DFT results

| Compound | Space group | Theory | Polaron-renormalized hole effective mass [m_0] |
|---|---|---|---|
| Al2SeS2 | I4_1md | r2SCAN+rVV10 and r2SCAN | 4.0 |
| calcium orthogermanate | Fddd | r²SCAN | 6.1 |
| CuInSiS4 | I-4 | r²SCAN | 2.1 |
| Cu2Ga2Te3S | C2 | r2SCAN+rVV10 and r2SCAN | 0.36 |
| Cu2In2TeS3 | C2 | r²SCAN | 0.78 |
| CaZnSi2N4 | I-4 | r²SCAN | 9.0 |
| Hf2ZrGeO8 | I-42m | r²SCAN | 7.0 |
| Zn2SnGeN4 | Pmn2_1 | r²SCAN | 1.3 |